Simulation summary

Cs2Rb2AuBr3 (Cmmm) by BEEF-vdW → E_mix (ref. Cs4AuBr3 and Rb4AuBr3, both Cmmm) 9.662 meV atom⁻¹